Relaxed structures from a DFT study of S on Zn's site at the perfect screw dislocation in ZnS (F-43m)

They can include metastable forms and reference structures, such as a clean host or a free molecule. Learned potentials proposed many of the starting structures, and made any amorphous part.

The defect in the dipole's cell (S289Zn287), relaxed in r2SCAN:
576
Lattice="20.1315 -18.6379 1.9058 19.5898 18.6379 -1.9058 0 0 15.2456" pbc="T T T"
Zn 13.944 9.637 -0.718
Zn 27.165 9.767 -0.715
S 13.947 11.964 -0.723
Zn 24.958 6.645 -0.572
S 18.358 8.898 -0.558
S 24.967 8.977 -0.576
S 22.766 5.844 -0.488
Zn 18.354 6.566 -0.511
Zn 20.551 9.697 -0.512
Zn 16.139 12.753 -0.519
Zn 22.741 12.831 -0.451
Zn 22.77 3.514 -0.356
S 20.55 12.029 -0.438
S 16.117 15.081 -0.342
S 22.708 15.161 -0.252
Zn 18.3 15.889 -0.23
Zn 27.302 0.422 0.012
S 35.128 -0.467 0.06
S 1.918 -0.388 0.102
Zn 37.293 0.358 0.107
Zn 4.09 0.429 0.179
Zn 25.155 -2.676 0.325
Zn 11.925 -2.745 0.398
S 8.483 -0.347 0.388
S 4.039 2.75 0.425
S 29.606 -3.466 0.548
Zn 6.227 3.535 0.609
Zn 32.643 3.466 0.701
S 6.223 5.861 0.663
Zn 29.623 -5.801 0.76
S 32.716 5.809 0.8
Zn 8.431 6.603 0.888
Zn 10.624 9.705 0.94
Zn 9.79 -5.757 1.125
S 10.658 2.676 1.069
S 30.48 2.779 1.111
S 12.848 5.775 1.125
Zn 28.264 6.658 1.114
Zn 31.805 -2.902 1.166
Zn 10.645 0.35 1.159
S 15.053 8.872 1.203
S 28.271 8.988 1.166
S 7.583 -6.537 1.307
Zn 12.866 3.439 1.28
S 26.067 5.873 1.319
Zn 15.052 6.542 1.282
Zn 17.249 9.661 1.34
Zn 23.857 9.738 1.342
S 9.809 -3.425 1.351
Zn 26.065 3.539 1.43
S 19.466 5.804 1.404
Zn 21.658 6.605 1.416
S 21.663 8.938 1.39
S 17.247 11.991 1.389
S 23.859 12.071 1.436
S 17.282 2.672 1.468
Zn 19.472 3.473 1.538
Zn 19.438 12.79 1.475
Zn 5.301 -2.661 1.607
S 15.13 -0.465 1.582
S 23.875 2.739 1.554
S 31.888 -0.616 1.676
Zn 17.315 0.343 1.686
S 19.408 15.118 1.66
Zn 21.59 15.93 1.678
S 21.73 -0.396 1.799
Zn 23.912 0.409 1.799
S 28.418 -0.303 1.893
S 38.364 -0.429 2.001
Zn 34.016 0.309 2.007
Zn 0.816 0.39 2.027
S 19.657 -3.52 2.076
Zn 15.256 -2.77 2.081
Zn 21.842 -2.717 2.108
S 5.188 -0.356 2.069
S 17.575 -15.961 2.334
Zn 19.763 -15.156 2.295
S 17.51 -6.642 2.348
Zn 19.7 -5.845 2.294
S 13.083 -3.56 2.31
S 26.275 -3.47 2.258
Zn 28.439 -2.554 2.342
Zn 7.354 0.451 2.296
S 19.744 -12.828 2.416
Zn 21.937 -12.032 2.432
S 21.932 -9.703 2.423
Zn 17.52 -8.97 2.444
S 24.117 -6.584 2.368
Zn 15.327 -12.078 2.527
Zn 24.129 -8.913 2.494
Zn 26.316 -5.794 2.481
S 33.833 2.618 2.498
S 7.34 2.766 2.526
S 15.323 -9.748 2.577
Zn 13.102 -5.874 2.551
S 28.553 -9.702 2.683
S 30.745 -6.597 2.708
Zn 31.583 6.59 2.73
S 9.54 5.81 2.824
Zn 10.893 -8.91 2.873
Zn 9.542 3.476 2.929
Zn 29.323 3.553 2.946
S 11.733 8.907 2.875
S 10.897 -6.575 2.985
S 29.362 5.891 3.001
Zn 11.744 6.573 3.002
Zn 32.955 -5.889 3.062
S 32.949 -3.559 3.137
Zn 13.941 9.652 3.086
Zn 27.166 9.768 3.094
S 13.94 11.98 3.076
Zn 6.467 -5.774 3.241
S 11.814 -0.523 3.216
S 13.971 2.645 3.218
S 16.162 5.768 3.204
Zn 24.96 6.643 3.23
S 24.968 8.976 3.235
S 27.145 2.776 3.348
Zn 16.167 3.436 3.35
S 22.767 5.843 3.323
Zn 18.356 6.565 3.299
S 18.36 8.897 3.251
Zn 20.553 9.696 3.297
Zn 16.134 12.759 3.291
Zn 8.6 -2.617 3.403
Zn 13.988 0.304 3.438
Zn 22.77 3.511 3.446
S 20.552 12.028 3.37
Zn 22.743 12.83 3.358
S 6.429 -3.439 3.467
Zn 35.134 -2.781 3.476
S 20.582 2.707 3.46
S 16.114 15.084 3.468
S 18.436 -0.428 3.623
Zn 27.121 0.429 3.583
S 22.711 15.159 3.556
Zn 18.294 15.89 3.579
Zn 20.619 0.379 3.679
S 24.966 -0.378 3.751
S 35.076 -0.472 3.896
S 1.913 -0.39 3.914
Zn 37.246 0.349 3.924
S 16.366 -3.551 4.006
S 22.952 -3.494 4.044
Zn 18.545 -2.747 3.96
Zn 4.084 0.428 3.99
Zn 25.143 -2.692 4.114
S 20.874 -15.925 4.187
Zn 23.06 -15.122 4.241
S 20.807 -6.616 4.213
Zn 11.925 -2.745 4.209
S 8.485 -0.347 4.198
S 4.037 2.749 4.237
Zn 16.433 -15.204 4.268
S 23.047 -12.794 4.341
Zn 18.626 -12.074 4.33
S 18.625 -9.742 4.346
Zn 20.819 -8.946 4.322
Zn 16.402 -5.874 4.25
Zn 22.999 -5.82 4.253
S 29.62 -3.444 4.34
S 16.43 -12.869 4.411
S 25.241 -9.679 4.416
S 14.211 -6.654 4.446
S 27.434 -6.576 4.415
Zn 6.225 3.535 4.42
Zn 25.244 -12.008 4.46
Zn 14.209 -8.981 4.496
Zn 32.719 3.435 4.461
S 6.222 5.861 4.474
Zn 27.446 -8.909 4.562
Zn 29.631 -5.772 4.569
S 32.698 5.779 4.6
S 11.999 -9.711 4.748
Zn 8.43 6.604 4.699
Zn 10.624 9.709 4.749
Zn 9.791 -5.757 4.936
S 10.659 2.676 4.88
S 30.447 2.848 4.87
S 12.85 5.774 4.934
Zn 28.254 6.667 4.917
Zn 31.795 -2.769 5.003
Zn 10.646 0.35 4.97
S 15.054 8.871 5.004
S 28.268 8.995 4.981
S 7.583 -6.537 5.118
Zn 12.868 3.438 5.09
S 26.06 5.886 5.138
Zn 15.053 6.542 5.089
Zn 17.249 9.661 5.149
S 9.809 -3.425 5.163
Zn 30.172 0.642 5.16
Zn 26.041 3.558 5.233
S 19.467 5.804 5.215
Zn 21.659 6.606 5.225
S 21.663 8.938 5.201
Zn 23.857 9.738 5.152
S 17.25 11.991 5.194
S 23.859 12.071 5.247
S 17.283 2.671 5.279
Zn 19.473 3.473 5.349
Zn 19.44 12.79 5.282
Zn 5.303 -2.662 5.416
S 15.13 -0.465 5.393
S 23.864 2.745 5.372
Zn 17.314 0.342 5.496
S 19.414 15.117 5.464
Zn 21.596 15.929 5.485
S 21.712 -0.398 5.619
S 28.191 -0.356 5.606
Zn 23.883 0.421 5.624
S 31.851 -0.617 5.775
S 38.349 -0.428 5.809
Zn 33.926 0.313 5.836
Zn 0.802 0.387 5.836
S 19.652 -3.524 5.889
Zn 15.255 -2.77 5.893
Zn 21.836 -2.719 5.92
S 5.191 -0.357 5.877
S 17.563 -15.967 6.146
Zn 19.753 -15.162 6.106
Zn 19.696 -5.85 6.105
S 13.083 -3.561 6.122
S 26.275 -3.462 6.07
Zn 7.357 0.451 6.105
S 19.74 -12.832 6.228
Zn 21.934 -12.035 6.244
S 21.932 -9.704 6.235
S 17.507 -6.648 6.16
S 24.118 -6.582 6.18
Zn 28.476 -2.663 6.164
Zn 15.315 -12.094 6.332
Zn 17.514 -8.978 6.254
Zn 24.129 -8.913 6.305
Zn 26.318 -5.795 6.289
S 33.828 2.635 6.315
S 7.34 2.766 6.336
S 15.317 -9.762 6.386
Zn 13.102 -5.875 6.362
S 28.553 -9.7 6.494
S 30.749 -6.595 6.516
Zn 31.598 6.591 6.539
S 9.539 5.809 6.634
Zn 10.892 -8.908 6.683
Zn 9.542 3.475 6.74
S 11.734 8.903 6.683
S 10.896 -6.574 6.798
Zn 29.305 3.602 6.801
S 29.366 5.908 6.811
Zn 11.744 6.569 6.811
Zn 32.963 -5.892 6.88
Zn 13.947 9.633 6.895
Zn 27.163 9.772 6.908
S 13.957 11.956 6.881
S 32.962 -3.581 6.962
S 11.815 -0.523 7.028
S 13.972 2.644 7.029
S 16.162 5.768 7.014
Zn 24.953 6.652 7.049
S 24.965 8.982 7.05
Zn 6.466 -5.774 7.052
S 22.764 5.848 7.138
Zn 18.356 6.565 7.11
S 18.359 8.897 7.061
Zn 20.552 9.697 7.108
Zn 16.142 12.758 7.098
Zn 8.601 -2.617 7.215
Zn 13.99 0.304 7.25
S 27.146 2.794 7.157
Zn 16.168 3.435 7.161
S 20.551 12.028 7.181
Zn 22.743 12.83 7.169
S 6.429 -3.439 7.278
Zn 35.124 -2.778 7.289
S 20.579 2.708 7.275
Zn 22.762 3.518 7.266
S 16.131 15.083 7.271
S 18.429 -0.43 7.437
S 22.711 15.16 7.367
Zn 18.309 15.889 7.385
Zn 20.607 0.381 7.498
Zn 27.111 0.485 7.465
S 24.976 -0.371 7.562
S 35.063 -0.463 7.708
S 1.92 -0.389 7.714
Zn 37.234 0.347 7.737
S 16.364 -3.553 7.818
Zn 18.543 -2.748 7.772
Zn 4.09 0.429 7.796
S 22.955 -3.49 7.856
Zn 25.144 -2.692 7.931
S 20.869 -15.927 7.996
S 20.807 -6.615 8.024
Zn 11.925 -2.745 8.021
S 8.485 -0.348 8.009
S 4.038 2.749 8.046
Zn 16.436 -15.202 8.08
Zn 23.056 -15.123 8.051
Zn 18.624 -12.074 8.14
Zn 20.818 -8.945 8.133
Zn 16.401 -5.876 8.061
Zn 23 -5.819 8.064
S 16.426 -12.867 8.221
S 23.046 -12.794 8.152
S 18.623 -9.742 8.157
S 25.243 -9.677 8.227
S 27.441 -6.569 8.226
S 29.641 -3.435 8.16
Zn 6.226 3.535 8.23
Zn 25.243 -12.008 8.271
Zn 14.211 -8.982 8.305
S 14.21 -6.657 8.257
Zn 32.738 3.452 8.276
S 6.223 5.861 8.285
Zn 27.448 -8.906 8.372
Zn 29.645 -5.778 8.378
S 32.7 5.787 8.416
Zn 8.431 6.603 8.509
S 12.001 -9.713 8.556
Zn 10.627 9.7 8.558
Zn 9.79 -5.756 8.748
S 10.659 2.675 8.691
S 30.469 2.824 8.666
S 12.849 5.772 8.745
Zn 28.252 6.671 8.739
Zn 31.833 -2.723 8.803
Zn 10.646 0.349 8.782
S 15.056 8.865 8.818
S 28.269 8.995 8.793
S 7.582 -6.534 8.932
Zn 12.867 3.437 8.901
Zn 15.054 6.536 8.901
S 9.809 -3.424 8.975
Zn 30.257 0.621 9.048
S 19.465 5.805 9.029
S 26.06 5.888 8.952
Zn 21.656 6.608 9.042
S 21.661 8.94 9.014
Zn 17.25 9.659 8.96
Zn 23.854 9.74 8.968
S 17.251 11.989 9.007
S 17.283 2.672 9.093
Zn 26.04 3.565 9.068
S 23.857 12.073 9.06
Zn 19.441 12.79 9.094
Zn 5.303 -2.661 9.227
S 15.131 -0.465 9.207
S 23.868 2.746 9.185
Zn 19.472 3.474 9.166
Zn 17.315 0.343 9.314
S 19.416 15.118 9.278
Zn 21.597 15.931 9.297
S 21.713 -0.397 9.431
S 28.229 -0.343 9.403
Zn 23.88 0.422 9.44
S 38.378 -0.427 9.601
Zn 33.941 0.303 9.647
Zn 0.825 0.392 9.637
S 19.653 -3.523 9.7
Zn 15.255 -2.77 9.705
Zn 21.836 -2.719 9.733
S 5.19 -0.356 9.687
S 31.86 -0.646 9.833
Zn 19.754 -15.162 9.916
Zn 19.696 -5.849 9.916
S 13.083 -3.561 9.934
S 26.281 -3.46 9.884
Zn 7.357 0.45 9.916
S 17.563 -15.967 9.957
S 19.738 -12.832 10.038
S 21.932 -9.703 10.045
S 17.507 -6.647 9.971
S 24.12 -6.58 9.991
Zn 28.475 -2.67 9.971
Zn 15.321 -12.09 10.146
Zn 21.933 -12.034 10.054
Zn 17.515 -8.976 10.065
Zn 24.129 -8.912 10.115
Zn 26.32 -5.799 10.1
S 33.837 2.628 10.124
S 7.34 2.766 10.147
S 15.317 -9.759 10.198
Zn 13.103 -5.875 10.173
S 28.554 -9.701 10.304
S 30.757 -6.603 10.327
S 9.539 5.807 10.445
Zn 31.601 6.594 10.359
Zn 10.894 -8.909 10.494
S 11.734 8.9 10.496
S 10.897 -6.576 10.608
Zn 9.542 3.474 10.551
Zn 29.323 3.592 10.628
S 29.372 5.896 10.619
Zn 11.744 6.566 10.623
Zn 32.983 -5.926 10.677
Zn 13.948 9.624 10.71
Zn 27.163 9.771 10.722
S 13.958 11.947 10.698
S 33.004 -3.618 10.753
S 11.813 -0.524 10.839
S 13.97 2.645 10.841
S 16.16 5.769 10.828
Zn 6.465 -5.772 10.865
Zn 18.353 6.566 10.922
Zn 24.954 6.647 10.87
S 18.357 8.898 10.874
S 24.965 8.978 10.862
Zn 20.55 9.698 10.922
Zn 16.144 12.748 10.913
Zn 8.599 -2.617 11.027
S 27.161 2.782 10.969
Zn 16.166 3.436 10.974
S 22.765 5.845 10.951
S 20.549 12.03 10.995
Zn 22.741 12.833 10.983
S 6.427 -3.438 11.091
Zn 35.159 -2.793 11.099
Zn 13.987 0.304 11.061
S 20.585 2.708 11.089
Zn 22.771 3.515 11.089
S 16.136 15.075 11.091
S 22.708 15.162 11.182
Zn 18.314 15.89 11.201
S 18.44 -0.426 11.252
Zn 20.624 0.381 11.322
Zn 27.108 0.469 11.282
S 24.977 -0.376 11.369
S 35.144 -0.466 11.485
S 1.922 -0.387 11.528
Zn 37.303 0.359 11.531
S 16.366 -3.551 11.629
Zn 18.546 -2.745 11.585
Zn 4.092 0.429 11.609
S 22.955 -3.491 11.666
Zn 25.145 -2.696 11.75
S 20.876 -15.924 11.805
S 20.807 -6.614 11.835
Zn 11.924 -2.745 11.832
S 8.483 -0.347 11.821
Zn 16.445 -15.201 11.893
Zn 23.062 -15.12 11.861
Zn 20.819 -8.944 11.944
Zn 16.403 -5.873 11.873
Zn 23 -5.819 11.876
S 4.039 2.75 11.857
S 16.427 -12.867 12.034
S 23.048 -12.793 11.962
Zn 18.625 -12.072 11.952
S 18.624 -9.74 11.968
S 25.241 -9.678 12.038
S 27.435 -6.577 12.037
S 29.639 -3.462 11.978
Zn 6.227 3.534 12.041
Zn 25.244 -12.009 12.082
Zn 14.212 -8.98 12.118
S 14.212 -6.654 12.068
Zn 32.753 3.446 12.087
S 6.222 5.86 12.096
Zn 27.446 -8.914 12.183
Zn 29.64 -5.811 12.191
S 32.701 5.785 12.23
Zn 8.431 6.599 12.321
S 12.001 -9.711 12.368
Zn 10.624 9.693 12.373
S 10.658 2.675 12.503
S 30.487 2.808 12.485
Zn 9.79 -5.757 12.559
Zn 31.841 -2.933 12.617
Zn 10.645 0.349 12.593
S 12.848 5.773 12.559
Zn 28.256 6.66 12.556
S 15.053 8.867 12.638
S 28.27 8.988 12.601
S 7.582 -6.535 12.743
Zn 30.174 0.598 12.704
Zn 12.866 3.437 12.714
Zn 15.053 6.538 12.716
S 9.808 -3.425 12.786
S 19.464 5.806 12.839
S 26.066 5.87 12.762
S 21.66 8.94 12.825
Zn 17.249 9.658 12.775
Zn 23.854 9.741 12.779
S 17.249 11.988 12.824
S 17.281 2.673 12.903
Zn 26.07 3.541 12.907
Zn 21.655 6.608 12.853
S 23.857 12.073 12.871
Zn 19.439 12.79 12.909
Zn 5.301 -2.66 13.041
S 15.13 -0.464 13.017
S 23.884 2.74 12.999
Zn 19.471 3.475 12.975
Zn 17.313 0.344 13.122
S 19.412 15.118 13.096
Zn 21.594 15.931 13.113
S 21.747 -0.391 13.249
S 28.226 -0.381 13.204
S 32.019 -0.616 13.33
Zn 23.933 0.415 13.288
S 38.383 -0.427 13.423
Zn 34.148 0.411 13.411
S 19.659 -3.519 13.511
Zn 15.256 -2.769 13.516
Zn 21.843 -2.713 13.548
S 5.189 -0.355 13.502
Zn 0.831 0.393 13.455
Zn 19.766 -15.155 13.727
Zn 19.7 -5.845 13.729
S 13.083 -3.56 13.745
S 26.275 -3.467 13.695
Zn 7.355 0.45 13.73
S 17.579 -15.96 13.768
S 19.744 -12.826 13.848
S 17.51 -6.644 13.782
S 24.116 -6.582 13.802
Zn 28.474 -2.701 13.805
Zn 21.938 -12.031 13.865
S 21.932 -9.701 13.857
Zn 17.517 -8.973 13.877
Zn 24.129 -8.913 13.928
Zn 26.315 -5.802 13.914
S 33.857 2.67 13.947
Zn 15.319 -12.087 13.959
S 15.318 -9.756 14.01
Zn 13.102 -5.874 13.986
S 7.34 2.766 13.959
S 28.552 -9.705 14.116
S 30.749 -6.609 14.145
Zn 31.596 6.593 14.179
Zn 10.893 -8.909 14.308
S 9.539 5.808 14.257
S 11.733 8.903 14.31
S 10.897 -6.575 14.419
Zn 9.542 3.474 14.363
S 29.376 5.889 14.426
Zn 11.744 6.569 14.436
Zn 32.975 -5.947 14.493
Zn 29.371 3.57 14.546
S 32.989 -3.627 14.566
S 16.16 5.769 14.641
Zn 6.465 -5.772 14.677
S 11.813 -0.523 14.65
S 13.97 2.645 14.653
Zn 8.599 -2.617 14.839
S 27.191 2.744 14.786
Zn 16.166 3.436 14.785
S 6.427 -3.438 14.903
Zn 35.156 -2.784 14.901
Zn 13.987 0.305 14.873
S 20.583 2.709 14.894
S 18.437 -0.427 15.058
Zn 20.618 0.381 15.119
S 25.073 -0.36 15.194
S 31.316 0.331 15.198
S 16.367 -3.55 15.44
Zn 18.547 -2.745 15.394
S 22.965 -3.484 15.476
S 20.878 -15.923 15.619
S 20.812 -6.609 15.646
Zn 16.459 -15.176 15.704
Zn 23.063 -15.12 15.674
Zn 16.403 -5.873 15.684
Zn 23.005 -5.812 15.689
S 16.439 -12.848 15.845
S 23.048 -12.793 15.774
Zn 18.636 -12.062 15.763
S 18.629 -9.732 15.78
S 25.239 -9.681 15.849
Zn 20.824 -8.938 15.756
S 27.427 -6.584 15.848
Zn 25.244 -12.01 15.894
Zn 14.213 -8.979 15.931
S 14.212 -6.653 15.879
Zn 27.444 -8.917 15.996
S 12.002 -9.709 16.18
